Within r²SCAN+rVV10, LaCuC2 (Amm2) is found to have a D_calc of 6.54 g/cc, an energy above the convex hull of competing phases of 170 meV per atom, an E_coh per atom of 6.03 eV/atom and a DOS(EF) of 0.23 per eV per atom.

δ-Pd2Al3 was studied in r²SCAN+rVV10, where its D_calc equals 6.19 g/cc, its E_coh per atom equals 4.81 eV/atom and its DOS(EF) equals 0.221 per eV per atom. In experiments on it, the density is 6.132 g/cm³ (X-ray).

YCuAl2 (Cmcm, #63) was studied in DFT (r2SCAN), where its D_calc equals 4.74 g/cc, its energy above the convex hull of competing phases equals 32 meV per atom, its E_coh per atom equals 4.29 eV/atom and its DOS(EF) equals 0.34 per eV per atom.

scandium tantalate (Cmmm, #65) was studied in DFT-PBEsol, where its D_calc equals 6.81 g/cc.

Be3WN4 (Pmn21, #31) was studied in DFT (r2SCAN), where its D_calc equals 6.23 g/cc, its energy above the convex hull of competing phases equals -10 meV per atom and its E_coh per atom equals 5.79 eV/atom.

Within DFT (r2SCAN), CsWF7 (R3) is found to have a D_calc of 4.95 g/cc, an energy above the convex hull of competing phases of -95 meV per atom and an E_coh per atom of 4.67 eV/atom.

Within r²SCAN+rVV10, TlAuTe2 (P4/mbm, #127) is found to have a D_calc of 8.64 g/cc, an energy above the convex hull of competing phases of 7 meV per atom, an E_coh per atom of 2.97 eV/atom and a DOS(EF) of 0.04 per eV per atom.

Within optB86b-vdW, SrAg4Bi2 (R-3m, #166) is found to have a D_calc of 9.21 g/cc, an energy above the convex hull of competing phases of 68 meV per atom and a DOS(EF) of 0.17 per eV per atom.

Within DFT-PBE, SrAl5 (P6/mmm, #191) is found to have a D_calc of 2.93 g/cc, an energy above the convex hull of competing phases of 51 meV per atom, an E_coh per atom of 3.27 eV/atom and a DOS(EF) of 0.42 per eV per atom.

SrZn4Al (Cmmm, #65) was studied in DFT-PBEsol, where its D_calc equals 5.74 g/cc and its DOS(EF) equals 0.29 per eV per atom.

Within DFT (r2SCAN), Rb2Sr(TeO3)2 (P-3, #147) is found to have a D_calc of 3.76 g/cc, an energy above the convex hull of competing phases of 28 meV per atom and an E_coh per atom of 4.07 eV/atom.

Mg2Rh4TlGe (P4/mmm, #123) was studied in DFT (r2SCAN), where its D_calc equals 10.21 g/cc, its energy above the convex hull of competing phases equals 16 meV per atom, its E_coh per atom equals 4.38 eV/atom and its DOS(EF) equals 0.21 per eV per atom.